First-principles data

Hf2SbAsBi2 in #99 was studied in DFT (PBEsol), where its highest zone-centre vibration of the computed cell equals 181.6 cm⁻¹ and its energy of mixing from HfAsBi and HfSbBi in the P4/nmm structure equals 29.84 meV/atom.

ZrNiAuAl in P-6m2 was studied in SevenNet-0 (machine-learned potential) (remark: without LO-TO splitting), where its highest zone-center phonon frequency equals 288 cm⁻¹.

PtNiCu2 in #123 was studied in PET-OMat-S (machine-learned potential), where its formation energy equals -0.07 eV per atom.

Within DFT (PBEsol), Ba2SrLa4O9 in #146 is found to have a formation energy of -3.10 eV per atom.

CaSnTe2 in P4/mmm (-1.5% biaxial strain in the (001) plane) was studied in HSE06 hybrid DFT (remark: doubtful), where its theoretical smallest direct gap equals 0.524 eV.

Within r2SCAN meta-GGA, tetragonal silicon disulfide in #122 (+1% uniaxial deformation along [100], cell otherwise fixed) is found to have a mean distance to the nearest neighbour of 2.137 Å, a shortest distance from Si to its first shell of neighbours of 2.136 Å and a longest distance from Si to its first shell of neighbours of 2.139 Å.

SrAgAsO4 in #63 (in the CaAgAsO4 lattice) was studied in DFT (PBEsol), where its theoretical band gap equals 1.27 eV.

2H-tungsten diselenide in #194 was studied in HSE06 hybrid DFT, where its theoretical band gap equals 1.50 eV. When it is measured, the band gap is 1.2 eV (2H, bulk, indirect).

AgCuSc2Se4 in I-4 (at 4 GPa) was studied in PBE0-1/3, where its theoretical band gap equals 3.53 eV.

Within DFT (PBEsol), TaAlSi in #43 is found to have a formation energy of -0.42 eV per atom.

Within HISS, Zr2Ti2GeSi in #99 (ε_biax = +2% in the (001) plane) is found to have a lowest optical phonon at the zone centre (negative if imaginary) of 128.6 cm⁻¹.

RuAuSn4 in #123 was studied in r²SCAN+SOC, where its volume equals 22.7 Å³ per atom.

Within r2SCAN meta-GGA, Ta5Ru in #123 is found to have a resistivity from phonons at 300 K (in the basal plane) of 10.89 μΩ cm, a resistivity from phonons at 300 K (along c) of 29.71 μΩ cm, an electron-phonon coupling constant λ of 0.453 and an electrons' mean free path at 300 K of 7.089 nm.

Mg2Pd3In in #166 was studied in MACE-MPA-0 (machine-learned potential) (remark: without LO-TO splitting), where its highest zone-center phonon frequency equals 278 cm⁻¹.

Within r2SCAN meta-GGA, LaRuSi in #129 is found to have a density of states within about 0.2 eV of the Fermi level of 0.696 states/eV per atom.

Within HSE06 hybrid DFT, Ni5AuSn2 in Amm2 (remark: doubtful: it includes the strain energy of another functional's geometry) is found to have a formation energy of -0.09 eV per atom.

Within DFT (PBEsol), Ti3Ir in Cmcm is found to have a density of states within about 0.2 eV of the Fermi level of 0.979 states/eV per atom, a shear modulus (Hill average) of 77.45 GPa, a Young's modulus (Hill average) of 202.7 GPa, a Poisson's ratio (Hill average) of 0.309, a longitudinal speed of sound in a polycrystal of 5.519 km/s and a transverse speed of sound in a polycrystal of 2.903 km/s.

Sr3AsP in #156 was studied in PET-MAD-S 1.6 (machine-learned potential) (remark: doubtful: it relaxed to a cell whose proportions differ from the given one's by over 8%), where its volume equals 32.3 Å³ per atom.

Within PET-OMat-S (machine-learned potential), BaLaCu2Ge2 in #164 is found to have an elastic constant C44 of 22.64 GPa, a Poisson's ratio (Hill average) of 0.346, a longitudinal speed of sound in a polycrystal of 3.648 km/s, a transverse speed of sound in a polycrystal of 1.770 km/s and an elastic Debye temperature of 204.2 K.

Within HISS, Tl2Au2Se3S in #38 (uniaxial strain ∥ [010]: +1.2%) is found to have an energy relative to the unstrained cell of 0.335 meV/atom and a uniaxial stress, positive in tension of 0.332 GPa.

ZrNb5C6 in P4/mmm was studied in HSE12, where its density of states within about 0.4 eV of the Fermi level equals 0.271 states/eV per atom.

Within r²SCAN+D4, InGa3As4 in Pmm2 (+1% biaxial strain in the (010) plane) is found to have an energy relative to the unstrained cell of 2.193 meV/atom and a mean in-plane stress, positive in tension of 1.457 GPa.

Within HSE06+D3, Li2SnBr6 in #148 (under 4 GPa) (remark: without LO-TO splitting) is found to have a highest zone-center phonon frequency of 318 cm⁻¹.

Within WC, Ti3RhPt2 in #123 is found to have a theoretical band gap of 0.00 eV.